At the r2SCAN+rVV10 level, the reaction P(SiH3)3(g) + Cl* → P(SiH3)2* + SiH3Cl(g) (exchange with a surface group; the two bonds swap partners) at a surface Ge atom next to Ge on (2×1) phase of Cl-covered Si(001) (2.36 nm² cell) shows a P-Ge internuclear distance across the new bond in the optimized product structure of 2.33 Å.